| compound | space group | method | result |
|---|---|---|---|
| C10H8Br4CdN2 | P2_1/c, #14 | HSE06 hybrid DFT | theoretical VBM–CBM gap 4.3 eV |
| W3Mo13 | Amm2, #38 | r2SCAN meta-GGA | W 5d PDOS per atom integrated over occupied states 4.8; centroid of the occupied W 5d PDOS (EF = 0) -3.06 eV; Mo 4d PDOS per atom integrated over occupied states 5.2; centroid of the occupied Mo 4d PDOS (EF = 0) -2.99 eV |